{"compound": "Nb2Ru3", "space_group": "No. 166", "method": "revTPSS", "N(E) within ~0.2 eV of EF [states/eV per atom]": 1.134}
{"compound": "rock-salt lanthanum monosulfide", "method": "r²SCAN", "N(E) within ~0.2 eV of EF [states/eV per atom]": 0.545, "avg. Fermi velocity vF [10⁵ m/s]": 7.365}
{"compound": "Li2NiCo3O8", "space_group": "R3m", "system": "at 3 GPa", "method": "PBE", "unit-cell parameter a [angstrom]": 5.640, "c [angstrom]": 13.96, "ρ [g/cm^3]": 4.890, "mean distance to the closest neighbouring atom [angstrom]": 1.867, "d_min(Li–first shell) [angstrom]": 1.894, "maximum distance from Li to its first-shell neighbors [angstrom]": 2.013}
{"compound": "Nb2CN", "space_group": "P3m1", "system": "-1% uniaxial strain along [1-100]", "method": "PBE", "computed Eg [eV]": 0.00}